Simulation summary

As measured, TmOF (phase not stated) has a density of 8.93 g/cm³. When TmOF [R-3m] is calculated with PBEsol, the crystal density is 9.25 g/cc.
Measurements on PbI2 (P-3m1) find a density of 6.2 g/cm³ (300 K) and a cohesive energy of 2.02 eV per atom (heats of formation). When cubic PbI2 (lead iodide) [Pa-3, No. 205] is calculated with PBE, the crystal density is 5.91 g/cc, the energy above the lowest-energy combination of other phases is 63 meV/atom and the energy of cohesion is 2.47 eV/atom.
When rhombohedral BaNa4Te3 [R-3m, No. 166] is calculated with PBE, the crystal density is 3.57 g/cc, the energy above the lowest-energy combination of other phases is 3 meV/atom and the energy of cohesion is 2.84 eV/atom.
When rhombohedral BiO6RbTi2 [R3m, No. 160] is calculated with r2SCAN+rVV10, the crystal density is 6.38 g/cc, the energy above the lowest-energy combination of other phases is 49 meV/atom and the energy of cohesion is 5.69 eV/atom.
We ran r2SCAN+rVV10 on tetragonal LiNaSnTe2 [P4/nmm, No. 129] and found that its crystal density is 4.83 g/cc, its energy above the lowest-energy combination of other phases is 33 meV/atom and its energy of cohesion is 3.03 eV/atom.
Measurements on As2O3 (amorphous) find a density of 3738 kg/m³ (298 K). We ran r2SCAN+D4 on As2O3 [P21] and found that its crystal density is 3.89 g/cc.
Measurements on Al3Hf4 (P6/mmm) find a density of 9.844 g/cm³ (X-ray). We ran r2SCAN on hexagonal Al3Hf4 [P6/mmm, No. 191] and found that its crystal density is 9.89 g/cc, its energy above the lowest-energy combination of other phases is -45 meV/atom, its energy of cohesion is 5.62 eV/atom and its total DOS at the Fermi energy is 0.33 per eV per atom.
We ran PBE+U on Co3O5 [P-1] and found that its crystal density is 5.89 g/cc.
We ran r2SCAN+U on CsMo2O2(PO4)(P2O7) [P21] and found that its crystal density is 3.47 g/cc and its energy above the lowest-energy combination of other phases is -4 meV/atom.
When AlRh(BO3)2 [R-3] is calculated with r2SCAN+rVV10, the crystal density is 4.89 g/cc, the energy above the lowest-energy combination of other phases is 5 meV/atom and the energy of cohesion is 6.33 eV/atom.
We ran r2SCAN+rVV10 on WTeSe [Cm] and found that its crystal density is 9.15 g/cc, its energy above the lowest-energy combination of other phases is 38 meV/atom and its energy of cohesion is 4.83 eV/atom.
We ran r2SCAN on orthorhombic N3Na3W [Cmc2_1, No. 36] and found that its crystal density is 4.55 g/cc and its energy of cohesion is 4.26 eV/atom.
We ran r2SCAN on rhombohedral MgO6S2 [R-3, No. 148] and found that its crystal density is 2.60 g/cc, its energy above the lowest-energy combination of other phases is 32 meV/atom and its energy of cohesion is 4.51 eV/atom.
We ran r2SCAN+rVV10 on orthorhombic CsF6HgIn [Pmmm, No. 47] and found that its crystal density is 4.99 g/cc, its energy above the lowest-energy combination of other phases is 82 meV/atom and its energy of cohesion is 3.52 eV/atom.
We ran r2SCAN on TlCuSe [Cmcm] and found that its crystal density is 7.07 g/cc, its energy above the lowest-energy combination of other phases is 93 meV/atom and its energy of cohesion is 3.07 eV/atom.
When tetragonal CoFe3Li4O8 [P-4m2, No. 115] is calculated with r2SCAN+U, the crystal density is 4.49 g/cc and the energy above the lowest-energy combination of other phases is 47 meV/atom.
When BeSiN2 (wurtzite, P63mc) is measured, the density is 3.24 g/cm³ (X-ray density). We ran r2SCAN on orthorhombic BeSiN2 (beryllium silicon nitride) [Pmc2_1, No. 26] and found that its crystal density is 3.26 g/cc, its energy above the lowest-energy combination of other phases is -139 meV/atom and its energy of cohesion is 5.91 eV/atom.
We ran r2SCAN on rhombohedral KTl [R-3, No. 148] (without spin polarization) and found that its crystal density is 4.73 g/cc, its energy of cohesion is 1.56 eV/atom and its total DOS at the Fermi energy is 0.431 per eV per atom.
We ran r2SCAN on cubic Cs2I6Tc [Fm-3m, No. 225] and found that its crystal density is 4.75 g/cc, its energy above the lowest-energy combination of other phases is -84 meV/atom and its energy of cohesion is 2.69 eV/atom.
When triclinic Cl2OSe [P-1, No. 2] is calculated with r2SCAN+D4, the crystal density is 2.72 g/cc and the energy above the lowest-energy combination of other phases is 20 meV/atom.
When tetragonal Ir9Nb5Pd2Re4 [P4/mmm, No. 123] is calculated with r2SCAN, the crystal density is 17.38 g/cc, the energy of cohesion is 7.17 eV/atom and the total DOS at the Fermi energy is 0.62 per eV per atom.
When orthorhombic Fe2Na5O8 [Cmm2, No. 35] is calculated with r2SCAN+U, the crystal density is 2.82 g/cc.
When hexagonal Ba2CaGa6 [P6/mmm, No. 191] is calculated with r2SCAN, the crystal density is 5.08 g/cc, the energy of cohesion is 3.15 eV/atom and the total DOS at the Fermi energy is 0.54 per eV per atom.
We ran r2SCAN on orthorhombic RuB (ruthenium monoboride) [Cmcm, No. 63] and found that its crystal density is 9.62 g/cc, its energy of cohesion is 6.50 eV/atom and its total DOS at the Fermi energy is 0.52 per eV per atom.
We ran r2SCAN on YbUTa3Ge4 [P21] (no spin) and found that its crystal density is 12.51 g/cc, its energy of cohesion is 5.67 eV/atom and its total DOS at the Fermi energy is 1.077 per eV per atom.
When tetragonal MgP2Ru2 [I4/mmm, No. 139] is calculated with PBE, the crystal density is 6.36 g/cc, the energy above the lowest-energy combination of other phases is -124 meV/atom, the energy of cohesion is 5.07 eV/atom and the total DOS at the Fermi energy is 0.41 per eV per atom.
As measured, InTe (I4/mcm) has a density of 6.29 g/cm³ (298 K). When tetragonal indium monotelluride is calculated with r2SCAN, the crystal density is 6.04 g/cc, the energy above the lowest-energy combination of other phases is 93 meV/atom and the energy of cohesion is 2.72 eV/atom.
When LiCaLaP2 [Cmc21] is calculated with r2SCAN, the crystal density is 3.51 g/cc and the energy of cohesion is 4.25 eV/atom.
Measurements on BaI2 (Pnma) find a cohesive energy of 3.55 eV per atom (heats of formation). Measurements on BaI2 (orthorhombic, Pnma) find a density of 5.15 g/cm³ (298 K). We ran PBE on tetragonal BaI2 (barium iodide) [I4_1/amd, No. 141] and found that its crystal density is 3.42 g/cc, its energy above the lowest-energy combination of other phases is 40 meV/atom and its energy of cohesion is 3.29 eV/atom.
We ran r2SCAN on monoclinic B4Co2CrMo3 [C2, No. 5] and found that its crystal density is 8.46 g/cc, its energy above the lowest-energy combination of other phases is 36 meV/atom, its energy of cohesion is 5.85 eV/atom and its total DOS at the Fermi energy is 0.52 per eV per atom.
We ran r2SCAN on tetragonal As4Co4CsNa [I4mm, No. 107] and found that its crystal density is 5.60 g/cc, its energy above the lowest-energy combination of other phases is 25 meV/atom, its energy of cohesion is 3.53 eV/atom and its total DOS at the Fermi energy is 0.36 per eV per atom.
We ran r2SCAN on hexagonal Cu4NaTe3 [P-6m2, No. 187] and found that its crystal density is 6.19 g/cc and its energy above the lowest-energy combination of other phases is 12 meV/atom.